Q: What does HSE06 give for oxygen vacancy (V_O) in low-density amorphous InGaZnO4 (ρ = 5.24 g/cm³) (average over 3 sites, each O site surrounded by 1 Ga + 2 Zn) (remark: a learned potential made the glass; not checked against measurements; the RPA puts such levels lower in energy)?
A: The transition level below conduction band (+2/0) is 0.16 eV and the transition level below conduction band (+2/0, with both charges kept at one site) is 0.23 eV.

Task: estimate the r2SCAN result for an O atom (bonded to 3 In; 3.73 Å from the defect) at an O vacancy (charge 0; the missing O was bonded to 3 In; nearest metals In at 1.7 Å, In at 2.1 Å, In at 2.3 Å, In at 3.3 Å and In at 4.0 Å) in amorphous form of In2O3 (remark: such values missed their lab check; a learned potential made the glass; the structure isn't a minimum in HSE06; it may ionize in a larger cell).
Answer: quadrupole coupling C_Q of ¹⁷O 4.48 MHz and field-gradient asymmetry η 0.63

Task: estimate the PBEsol result for a S-for-O substitution (S_{O}) in B1 MgO (uncharged).
Answer: on-site force constant of S (in any direction) 19.6 eV/Å²

Task: estimate the HISS result for interstitial Ru (Ru_{i}) in monoclinic HfO2 (P21/c, no. 14) (μ_tot(q = +1) = 1 μB, μ_tot(q = 0) = 0 μB) (remark: this method missed its lab check).
Answer: transition level above valence band (+1/0) 4.71 eV and transition level below conduction band (+1/0) 1.86 eV

Task: estimate the r2SCAN+rVV10 result for interstitial B at the coincidence interface of tetragonal MoSi2(110) with two sheets of graphene (one solute atom per 0.71 nm², matched at 4:13 surface cells, rotated by 13.9°, graphene strained by 2.1% and 1.8%) (remark: not checked against measurements; an idealized interface, with no sites tried inside the graphene).
Answer: segregation energy from an interstitial site in bulk MoSi2 (negative if bound) (most stable site) -1.84 eV

Task: estimate the r2SCAN + T-matrix result for a Ru-for-Si substitution (Ru_{Si}) in zinc-blende Ge0.5Si0.5 (modeled as ordered, uncharged defect) (remark: not checked against measurements; the real, disordered material conducts heat much less well).
Answer: resonant phonon-scattering frequency 2.3 THz

Task: estimate the r2SCAN ΔSCF on r2SCAN+rVV10 geometries result for a surface N atom (bonded to 2 Si, and to Si of the adsorbate; 0.1 Å below the adsorbate-free surface's top heavy atom) beside reacted SiCl4 (split into Cl3Si (on N and Si) and Cl (on Si)) on clean (0001) surface of β-Si3N4 (adsorbate coverage of 0.67 per nm²) (remark: its lab check passed, but had no case like this; the surface is metastable, as it has a lower form; other products may be lower).
Answer: core-level N 1s binding energy (from the vacuum level of the adsorbate-free surface, calibrated to one measured line) 403.92 eV, core-level N 1s binding-energy shift (relative to the substrate's own line) 1.28 eV, initial-state part of the N 1s shift (relative to the substrate's own line) 1.28 eV and final-state (screening) part of the N 1s shift (relative to the substrate's own line) 0.00 eV

Q: What does r2SCAN+rVV10 give for the band of the up-and-down vibration of H bonded to three Ru (one mode per cell) at the reacting site after the step N2H4 → NHNH2* + H* (N2H4 dissociates at a bond to H) on bare ruthenium (0001) substrate (lateral cell size 1.0 nm²) (remark: such values missed their lab check in r2SCAN+rVV10; the product may have lower forms)?
A: The harmonic wavenumber is 1124 cm-1 and the harmonic wavenumber with D in place of H is 795 cm-1.